formula, system, theory, remark, result
gaseous IrH, name: iridium monohydride, binary-encounter-Bethe (BEB) theory on G0W0 levels//ωB97X-D3(BJ), not checked against measurements, peak total electron-impact ionization cross section 8.66 Å²; electron energy at the peak of the ionization cross section 63 eV
gaseous BCl(OH2), name: aquachloroboron, binary-encounter-Bethe (BEB) theory on Hartree-Fock orbitals with an ωB97M-V threshold, this method missed its lab check, peak total electron-impact ionization cross section 7.08 Å²
gaseous In(NMe2)3, name: tris(dimethylamido)indium, binary-encounter-Bethe (BEB) theory on G0W0 levels//ωB97X-D3(BJ), this method missed its lab check, peak total electron-impact ionization cross section 31.1 Å²
gaseous Fe(CO)3(CNMe), name: tricarbonyl(methyl isocyanide)iron, binary-encounter-Bethe (BEB) theory on G0W0 levels//ωB97X-D3(BJ), not checked against measurements; a ground state's spin is unsure, peak total electron-impact ionization cross section 20.6 Å²; electron energy at the peak of the ionization cross section 91 eV
gaseous In(MeCp)Me2, name: dimethyl(methylcyclopentadienyl)indium, binary-encounter-Bethe (BEB) theory on Hartree-Fock orbitals with an ωB97M-V threshold, this method missed its lab check, peak total electron-impact ionization cross section 23.9 Å²
gaseous GeFI2, name: fluorodiiodogermyl radical, binary-encounter-Bethe (BEB) theory on G0W0 levels//ωB97X-D3(BJ), this method missed its lab check, peak total electron-impact ionization cross section 14.9 Å²
gaseous CrO2(OiPr)2, name: diisopropoxodioxochromium, binary-encounter-Bethe (BEB) theory on G0W0 levels//ωB97X-D3(BJ), not checked against measurements, peak total electron-impact ionization cross section 26.6 Å²; electron energy at the peak of the ionization cross section 84 eV
gaseous PbOCl, name: chlorooxolead, binary-encounter-Bethe (BEB) theory on Hartree-Fock orbitals with an ωB97M-V threshold, "this method missed its lab check; too low, as an outer core shell is left out", peak total electron-impact ionization cross section 8.18 Å²
gaseous InMe(PH3), name: methyl(phosphine)indium, binary-encounter-Bethe (BEB) theory on G0W0 levels//ωB97X-D3(BJ), this method missed its lab check, peak total electron-impact ionization cross section 13.8 Å²
gaseous SiCpH3, name: (cyclopentadienyl)silane, binary-encounter-Bethe (BEB) theory on Hartree-Fock orbitals with an ωB97M-V threshold, this method missed its lab check, peak total electron-impact ionization cross section 15.0 Å²
gaseous TaO2H, name: hydridodioxotantalum, binary-encounter-Bethe (BEB) theory on G0W0 levels//ωB97X-D3(BJ), not checked against measurements, peak total electron-impact ionization cross section 8.64 Å²; electron energy at the peak of the ionization cross section 82 eV
gaseous Ru(CO)3(CNMe), name: tricarbonyl(methyl isocyanide)ruthenium, binary-encounter-Bethe (BEB) theory on G0W0 levels//ωB97X-D3(BJ), not checked against measurements, peak total electron-impact ionization cross section 23.0 Å²; electron energy at the peak of the ionization cross section 82 eV